compound	space group	system	theory	remark	result
Bi2Se2Te	R3m, #160	2D form, 2 layers	HSE06+D3	-	mean distance to the nearest neighbour 2.961 Å; height between the outermost atoms 17.12 Å; mean spacing of the layers 10.06 Å
Pd5CuAs	P4/mmm, #123	-	BEEF-vdW	-	density of states within about 0.4 eV of the Fermi level 0.598 states/eV per atom
RuRh8	-	(100)-cut slab, about 8 Å thick ({110} on the underlying cubic axes), with Au for the outermost Rh	HSEsol	-	work function 5.30 eV
Y2RhAl8	P4/mmm	neutral He interstitial, 33-atom cell	DFT-r2SCAN	-	density of states within about 0.4 eV of the Fermi level 0.265 states/eV per atom
FePtPd2Ni12	Pmm2	neutral Pt-on-Ni antisite (site 4 of 8), 32-atom cell	DFT-r2SCAN	-	density of states within about 0.4 eV of the Fermi level 1.112 states/eV per atom; spin polarisation near the Fermi level -73.30 %; largest spin moment on one atom 3.234 μB
SrAgTeF (100) surface	P4/nmm, #129	8.6 Å film	DFT-HSE06	-	electron affinity 2.19 eV
RuNiSi	P3m1, #156	Pt_Ru (next to 5 Ni, 3 Ru and 6 Si), 16.7% Pt	DFT-r2SCAN	-	density of states within about 0.4 eV of the Fermi level 0.558 states/eV per atom
CaPdNi3B	P6/mmm, #191	-	DFT-r2SCAN	-	density of states within about 0.4 eV of the Fermi level 0.549 states/eV per atom
Pt2TeSe	P-6m2, #187	-	PET-MAD-S 1.6 (machine-learned potential)	-	energy of mixing from PtTe and PtSe in the P63/mmc structure 3.038 meV/atom
Cd5ZnO6	C2/m, #12	-	optPBE-vdW	doubtful: it includes the strain energy of another functional's geometry	formation energy -1.20 eV/atom
chromium diarsenide (100) surface	Cmc21, #36	9.1 Å film	DFT-PBEsol	doubtful	largest spin moment on one atom 2.656 μB
zinc metasilicate	Pnma, #62	neutral Vac_Si, 40-atom cell	DFT-HSE06	-	net spin moment of the cell 4 μB; largest spin moment on one atom 0.338 μB
PtNi3Si4	P21/m	-	DFT-HSE06	doubtful: it includes the strain energy of another functional's geometry	formation energy -0.59 eV/atom
Mg2Hg2SeS3	Pm, #6	-	PET-OMAD-S (machine-learned potential)	-	volume 24.7 Å³/atom
MgInAlO4	Cm, #8	neutral Vac_O (next to 1 Al, 1 In and 2 Mg), 28-atom cell, from the pure elements	DFT-HSE06	doubtful: it includes the strain energy of another functional's geometry	formation energy 4.66 eV
Ti6NO	R-3, #148	-	DFT-HSE06	-	density of states within about 0.4 eV of the Fermi level 0.374 states/eV per atom
K2AuBr5	I4mm, #107	-	DFT-HSE06	-	volume 34.6 Å³/atom
YScN2	C2, #5	neutral Y_Sc (site 1 of 3), 36-atom cell, from the pure elements	DFT-r2SCAN	-	formation energy 0.47 eV
LaTl5Te4	C2/m, #12	-	DFT-r2SCAN	-	lattice constant a 20.82 Å; lattice constant b 4.680 Å; lattice constant c 8.204 Å; density 7.231 g/cm³; mean distance to the nearest neighbour 3.239 Å; β of the conventional cell 106.2 °
rubidium (001) surface	I4/mmm, #139	5.3 Å film	MACE-MPA-0 (machine-learned potential)	doubtful	surface energy 0.03 J/m2
V2GeO6 (100) surface	C2/m, #12	20.6 Å film	DFT-HSE06	-	density of states within about 0.2 eV of the Fermi level 0.136 states/eV per atom; spin polarisation near the Fermi level 100 %; largest spin moment on one atom 1.009 μB
Li2SrAsH	Cmcm, #63	-	WC	-	bulk modulus 39 GPa
Mg4ZnIn5 (101) surface	P4/mmm, #123	6.3 Å film	DFT (LDA)	-	work function 3.87 eV
Sc3Ni2In4	P-6	neutral Ni vacancy (9-fold site), 27-atom cell, from the pure elements	DFT-PBEsol	-	formation energy 1.65 eV